α-cristobalite SiO2(101) with 4.9 single silanols per nm², adsorbed product of the step O-H* + MoOCl4 → O-MoCl4(OH)*, coverage 0.61 per nm² / r2SCAN on r2SCAN+rVV10 geometries (remark: the product may have lower forms) / ΔE_vac (adsorbate-covered minus adsorbate-free surface): 0.22 eV
amorphous Al2O3 surface with OH at an areal density of 7.2 nm⁻², reacted Mo(NMe2)4 (turned into C8H25MoN4 (with H from the slab, on O)), surface concentration Γ = 0.90 nm⁻² / r2SCAN on r2SCAN+rVV10 geometries (remark: one small patch, and a learned potential made the glass; the surface is metastable, as it has a lower form; other products may be lower) / ΔE_vac (adsorbate-covered minus adsorbate-free surface): -1.29 eV
amorphous HfO2 surface with OH at an areal density of 6.7 nm⁻², intact adsorbed BuNH2, surface concentration Γ = 0.84 nm⁻² / r2SCAN on r2SCAN+rVV10 geometries (remark: one small patch, and a learned potential made the glass) / ΔE_vac (adsorbate-covered minus adsorbate-free surface): -0.36 eV